Calculated properties

When Ba2(C2O4)2·7H2O (C2/c) is calculated with r2SCAN+rVV10, the conduction-band effective mass at 3° from the a axis is 14 mₑ and the m_e*[010] is 42 mₑ. When Mg3VO4 (Cmmm) is calculated with r2SCAN+U, the m_e*[010] is 0.38 mₑ, the electron effective mass along a is 0.38 mₑ and the c-axis electron effective mass is 0.39 mₑ. We ran r2SCAN on LaCuNb2O7Cl (P4/mmm) and found that its electron effective mass in the ab plane is 3.1 mₑ and its c-axis electron effective mass is 3.2 mₑ. We ran r2SCAN on ZnPdF5 (C2/c) and found that its conduction-band effective mass at 18° from the a axis is 1.6 mₑ, its effective electron mass at 18° to the ab-plane normal is 1.8 mₑ and its m_e*[010] is 2.2 mₑ. When C13H8N2O5 (Fdd2) is calculated with r2SCAN+rVV10, the electron effective mass along a is 2.2 mₑ, the m_e*[010] is 3.0 mₑ and the c-axis electron effective mass is 8.5 mₑ. We ran r2SCAN+rVV10 on SO2F2 (P41212) and found that its electron effective mass in the ab plane is 0.71 mₑ and its c-axis electron effective mass is 0.73 mₑ. We ran r2SCAN on Li8Bi2PdO10 (C2/m) and found that its m_e*[010] is 0.79 mₑ, its conduction-band effective mass at 18° from the a axis is 0.95 mₑ and its effective electron mass at 18° to the ab-plane normal is 1.4 mₑ. When Tl3LaPr2Te6 (C2/m) is calculated with r2SCAN+rVV10, the electron effective mass along a is 0.45 mₑ, the m_e*[010] is 0.47 mₑ and the electron effective mass perpendicular to the ab plane is 2.4 mₑ. We ran r2SCAN+rVV10 on Mo(PO4)2 (P-3m1) and found that its electron effective mass in the ab plane is 0.53 mₑ and its c-axis electron effective mass is 4.8 mₑ. When CuScSnS4 (Imma) is calculated with r2SCAN, the electron effective mass along a is 0.15 mₑ, the c-axis electron effective mass is 0.21 mₑ and the m_e*[010] is 0.34 mₑ. We ran r2SCAN+rVV10 on C4H11AuBIN2 (P-1) and found that its conduction-band effective mass at 3° from the a axis is 0.45 mₑ, its electron effective mass m* along a direction tilted 15° from the reciprocal axis b* is 4.7 mₑ and its effective electron mass at 11° to the ab-plane normal is 10 mₑ. When C10H20I2Si2 (P-1) is calculated with r2SCAN+rVV10, the electron effective mass along a is 4.0 mₑ and the m_e*[010] is 22 mₑ.